DFT results

α-cristobalite SiO2(101) with 4.9 single silanols per nm², band of the O-H stretch of OH bonded to Hf and Si (one mode per cell) at the reacting site before the step Hf-O-H* + Zr(NMe2)4 → Hf-O-Zr(NMe2)3* + HNMe2 (earlier: HfCl4 binds at O-H and loses Cl as HCl, then H2O replaces the grafted group's Cl with OH, releasing HCl (three times)), 1.6 nm² cell; r2SCAN+rVV10 (remark: such values missed their lab check in r2SCAN+rVV10); vibrational frequency in the harmonic approximation 3693 cm^-1; Morse-corrected vibrational frequency 3501 cm^-1; vibrational wavenumber in the harmonic approximation with hydrogen exchanged for deuterium 2688 cm^-1
HfO2 (space group Pca21), N on O's site next to Sr on Hf's site, charge +2, at a 3-fold site of O, C1 symmetry, local vibrational mode: the 2nd highest of 2, an asymmetric O-N-O stretch; RPBE at r2SCAN's lattice (remark: its lab check passed, but had no case like this); vibrational frequency in the harmonic approximation 928 cm^-1
amorphous InGaZnO4 with 6.9 OH/nm², band of the O-H stretch of OH bonded to Ga and In (one mode per cell) at the reacting site before the step O-HfCl3* + H2O → O-HfCl2(OH)* + HCl (earlier: HfCl4 binds at O-H and loses Cl as HCl), 1.2 nm² surface cell; DFT (PBEsol) (remark: such values missed their lab check in r2SCAN+rVV10; one small patch, and a learned potential made the glass; other bonds also changed, which the equation doesn't show); vibrational frequency in the harmonic approximation 3664 cm^-1
Ru(0001), with a quarter layer of O in hcp hollows (2×2), band of the antisymmetric C-H stretch of CH3 bonded to Ru (2 modes per cell) at the reacting site after the step Pt(MeCp)Me3 → Pt(MeCp)Me2* + Me*, 1.0 nm² cell; rev-vdW-DF2 (remark: such values missed their lab check in r2SCAN+rVV10; the product may have lower forms); intensity-weighted band center in the harmonic approximation 3006 cm^-1
bare Mo(110), band of the C-H stretch of CH3 bonded to two Mo and Pt (the 3rd highest in wavenumber of 3 such; one mode per cell) at the reacting site after the step Pt(MeCp)Me3 → Pt(MeCp)Me2* + Me*, 1.1 nm² cell; DFT (PBEsol) (remark: such values missed their lab check in r2SCAN+rVV10; other bonds also changed, which the equation doesn't show; the product may have lower forms); vibrational frequency in the harmonic approximation 1925 cm^-1
β-Si3N4(0001) with 6.0 NH2 and 6.0 NH per nm², band of the twist of NH2 bonded to Hf and Si (mixed with the rock of NH2 bonded to Hf and Si; the lower in wavenumber of 2 such; one mode per cell) at the reacting site after the step N-H* + N-Hf(NH2)3* → (N)2Hf(NH2)2* + NH3 (earlier: HfCl4 binds at N-H and loses Cl as HCl, then NH3 replaces the grafted group's Cl with NH2, releasing HCl (three times)), 1.5 nm² cell; rev-vdW-DF2 (remark: such values missed their lab check in r2SCAN+rVV10; the product may have lower forms); vibrational frequency in the harmonic approximation 873 cm^-1
wurtzite ZnO (space group P63mc), Ag on Zn's site next to Al on Zn's site, charge +1, C1 symmetry, local vibrational mode: the 3rd highest of 8; HSE06 at r2SCAN's lattice (remark: its lab check passed, but had no case like this); vibrational frequency in the harmonic approximation 685 cm^-1
GaN, boron substitutional on gallium neighboring a manganese substitutional on gallium (BGa–MnGa), charge -1, C1 symmetry, local vibrational mode: the highest of 7, mainly a stretch of N-B; PBEsol at r2SCAN's lattice; vibrational frequency in the harmonic approximation 801 cm^-1
Si(111) covered with hydrogen except at the reacting site, band of the bend of SiH bonded to three Si (2 modes per cell) at the reacting site after the step Si2H6(g) → Si2H5* + H* (at two neighbouring top atoms (bare Si and bare Si)), 1.2 nm² surface cell; rev-vdW-DF2 (remark: the product may have lower forms); intensity-weighted band center in the harmonic approximation 605 cm^-1
hydroxylated α-Al2O3(0001) slab bearing 15.3 bridging OH per square nanometer of surface, loss peak (mostly the O-H stretch of OH bonded to Hf; the lower in wavenumber of 2 such) in the infrared difference spectrum (after less before, reacting groups only, field normal to the surface, 20 cm-1 line width) of the step O-H* + O-Hf(OH)3* → (O)2Hf(OH)2* + H2O (earlier: HfCl4 binds at O-H and loses Cl as HCl, then H2O replaces the grafted group's Cl with OH, releasing HCl (three times)), 1.4 nm² surface cell; r2SCAN+rVV10 (remark: such values missed their lab check in r2SCAN+rVV10; the product may have lower forms); vibrational frequency in the harmonic approximation 3837 cm^-1